{"compound": "SrMg2Ga2N4", "space_group": "Cm", "method": "TASK", "calculated direct–fundamental bandgap difference (TASK) [eV]": 0.00}
{"compound": "AgAsO2", "space_group": "Pna2_1", "method": "TASK", "calculated direct–fundamental bandgap difference (TASK) [eV]": 0.00}
{"compound": "Mg2TiO4", "space_group": "P4122", "method": "TASK", "calculated direct–fundamental bandgap difference (TASK) [eV]": 0.00}
{"compound": "As4CaSn2Zn", "space_group": "I-4", "method": "TASK", "calculated direct–fundamental bandgap difference (TASK) [eV]": 0.00}
{"compound": "AgAlSe4Sn", "space_group": "I-4", "method": "TASK", "calculated direct–fundamental bandgap difference (TASK) [eV]": 0.00}
{"compound": "HfO6Si2", "space_group": "C2/c", "method": "TASK", "calculated direct–fundamental bandgap difference (TASK) [eV]": 0.12}
{"compound": "chalcopyrite AgGaTe2", "method": "TASK", "calculated direct–fundamental bandgap difference (TASK) [eV]": 0.00}
{"compound": "SnAsS", "space_group": "P-1", "method": "TASK", "calculated direct–fundamental bandgap difference (TASK) [eV]": 0.63}